Calculated properties

Rb2KInI2Br2 (space group P2/m) by optB88-vdW (remark: doubtful: it includes the strain energy of another functional's geometry) -> energy of mixing from Rb2KInBr4 and Rb2KInI4 in the P2/m structure 16.02 meV/atom